DFT results

r²SCAN run on Ta2C in P-3m1, Bi migration by the vacancy mechanism, on Ta's site, paired with a vacancy of Ta finished: magnetic moment of Bi (in the lowest state) = 0 μB, relaxation volume (in the lowest state) = 3.5 Å³, shortest Bi-Ta distance (in the lowest state) = 2.78 Å, shortest Bi-C distance (in the lowest state) = 3.00 Å